r²SCAN run on ZrRuSi2 (Pmc21), (010) surface, 7.1 Å film (remark: doubtful: it includes the strain energy of another functional's geometry) finished: surface energy = 2.60 J/m2
PET-OMat-S (machine-learned potential) run on trigonal In2NAs(11-20) (P3m1), 3.9 Å thick film finished: surface energy = 0.22 J/m2
GGA-PBEsol run on orthorhombic ScAlN2(010) (Pmmn), 6.5 Å thick film finished: surface energy = 1.19 J/m2
GGA-PBE run on Heusler ScCu2In (Fm-3m), (110) surface, 11.2 Å film (remark: doubtful: it includes the strain energy of another functional's geometry) finished: surface energy = 1.27 J/m2
PET-MAD-S 1.6 (machine-learned potential) run on rhombohedral ZnSiP2(11-20) (R3m), 3.8 Å thick film finished: surface energy = 0.60 J/m2
rigid-ion Morse (force field) run on monoclinic ZrO2 (P21/c), (010) surface, 10.5 Å film finished: surface energy = 3.87 J/m2; vs observed: ZrO2 (monoclinic, P21/c): mean surface energy 1.9 J/m² (surface enthalpy, derived from calorimetric data)
GGA-PBEsol run on hexagonal LaHg2(11-20) (P6/mmm), 5.0 Å thick film finished: surface energy = 0.94 J/m2
GGA-PBE run on tetragonal NiCuAl2(110) (P4/mmm), 6.1 Å thick film (remark: doubtful: it includes the strain energy of another functional's geometry) finished: surface energy = 1.25 J/m2